Compound & Symmetry & Theory & Result \\
\hline
MgInGaSe4 & I-4 & G₀W₀@r2SCAN & theoretical Eg,dir − Eg (G0W0, no excitonic effects) 0.00 eV \\
Al1 In1 S2 & P3m1, #156 & optB86b-vdW & theoretical Eg 1.13 eV \\
Mo1 N5 Zr3 & P2/m, #10 & r2SCAN meta-GGA & density ρ 6.95 g/cc; energy relative to competing phases 33 meV atom⁻¹; crystal binding energy relative to isolated atoms 6.68 eV/atom; density of states at the Fermi energy 0.07 per eV per atom \\
O3 Tl1 W1 & I4_1/a, #88 & r2SCAN+U & magnetic moment 0.17 Bohr magnetons per atom \\